Calculated properties

LiIrPt$_2$ (space group Cmmm, #65) | DFT (r2SCAN) | interband ε$_2$ at 0.5 eV: 104 | interband ε$_2$ at 0.75 eV: 70 | interband ε$_2$ at 1 eV: 54 | interband ε$_2$ at 1.25 eV: 46 | interband ε$_2$ at 1.5 eV: 34 | interband ε$_2$ at 2 eV: 21
Y4InAlO (space group Cmcm) | DFT (r2SCAN) | interband ε$_2$ at 3 eV: 7.4 | interband ε$_2$ at 5 eV: 6.3
ScCu$_3$Zn$_9$ (space group C2/m, #12) | DFT (r2SCAN) | interband ε$_2$ at 3 eV: 18 | interband ε$_2$ at 5 eV: 5.3
TaNb$_2$Ir (space group Ama2, #40) | DFT (r2SCAN) | interband ε$_2$ at 0.5 eV: 81 | interband ε$_2$ at 0.75 eV: 70 | interband ε$_2$ at 1 eV: 63 | interband ε$_2$ at 1.25 eV: 42 | interband ε$_2$ at 1.5 eV: 42 | interband ε$_2$ at 2 eV: 38
Mg$_2$Pd$_4$Cu$_2$B (space group I4/mmm, #139) | DFT (r2SCAN) | interband ε$_2$ at 0.5 eV: 83 | interband ε$_2$ at 0.75 eV: 40 | interband ε$_2$ at 1 eV: 25 | interband ε$_2$ at 1.25 eV: 20 | interband ε$_2$ at 1.5 eV: 20 | interband ε$_2$ at 2 eV: 19
Pt2Ga2Bi (space group I4/mmm) | DFT (r2SCAN) | interband ε$_2$ at 0.5 eV: 64 | interband ε$_2$ at 0.75 eV: 46 | interband ε$_2$ at 1 eV: 36 | interband ε$_2$ at 1.25 eV: 36 | interband ε$_2$ at 1.5 eV: 34 | interband ε$_2$ at 2 eV: 19
V$_2$RhAl$_2$ (space group I4/mmm, #139) | DFT (r2SCAN) | interband ε$_2$ at 3 eV: 15 | interband ε$_2$ at 5 eV: 9.2
LaYAu4 (space group C2/m) | DFT (r2SCAN) | interband ε$_2$ at 0.5 eV: 20 | interband ε$_2$ at 0.75 eV: 21 | interband ε$_2$ at 1 eV: 25 | interband ε$_2$ at 1.25 eV: 23 | interband ε$_2$ at 1.5 eV: 17 | interband ε$_2$ at 2 eV: 13
YScRuRh (space group P4mm) | DFT (r2SCAN) | interband ε$_2$ at 0.5 eV: 61 | interband ε$_2$ at 0.75 eV: 39 | interband ε$_2$ at 1 eV: 22 | interband ε$_2$ at 1.25 eV: 19 | interband ε$_2$ at 1.5 eV: 14 | interband ε$_2$ at 2 eV: 11
Co$_3$Sn$_7$ (space group Im$\bar{3}$m, #229) | DFT (r2SCAN) | interband ε$_2$ at 0.5 eV: 43 | interband ε$_2$ at 0.75 eV: 67 | interband ε$_2$ at 1 eV: 42 | interband ε$_2$ at 1.25 eV: 31 | interband ε$_2$ at 1.5 eV: 32 | interband ε$_2$ at 2 eV: 32
La2Mg15Zn2 (space group R-3m) | DFT (r2SCAN) | interband ε$_2$ at 0.5 eV: 110 | interband ε$_2$ at 0.75 eV: 66 | interband ε$_2$ at 1 eV: 55 | interband ε$_2$ at 1.25 eV: 49 | interband ε$_2$ at 1.5 eV: 47 | interband ε$_2$ at 2 eV: 20
CaMn$_4$P$_{12}$ (space group Im$\bar{3}$, #204) | DFT (r2SCAN) | interband ε$_2$ at 3 eV: 20 | interband ε$_2$ at 5 eV: 16
Fe$_3$Zn (space group Cmmm, #65) | DFT (r2SCAN) | interband ε$_2$ at 3 eV: 15 | interband ε$_2$ at 5 eV: 6.6
La$_3$YRu$_8$P$_8$ (space group P4/mmm, #123) | DFT (r2SCAN) | interband ε$_2$ at 0.5 eV: 32 | interband ε$_2$ at 0.75 eV: 18 | interband ε$_2$ at 1 eV: 17 | interband ε$_2$ at 1.25 eV: 12 | interband ε$_2$ at 1.5 eV: 14 | interband ε$_2$ at 2 eV: 13
Sc$_2$NbRu$_5$B$_2$ (space group P4/mbm, #127) | DFT (r2SCAN) | interband ε$_2$ at 0.5 eV: 61 | interband ε$_2$ at 0.75 eV: 49 | interband ε$_2$ at 1 eV: 29 | interband ε$_2$ at 1.25 eV: 19 | interband ε$_2$ at 1.5 eV: 15 | interband ε$_2$ at 2 eV: 20
Co$_2$NiZnC (space group P4/mmm, #123) | DFT (r2SCAN) | interband ε$_2$ at 3 eV: 8.5 | interband ε$_2$ at 5 eV: 9.3